First-principles data

Within r2SCAN, Zr2Al4C5 (R-3m) is found to have an a-axis CTE at 300 K of 4.8 ppm/°C, an αb (300 K) of 4.8 ppm/°C and a linear thermal expansion coefficient along the c axis at 300 K of 8.3 ppm/°C.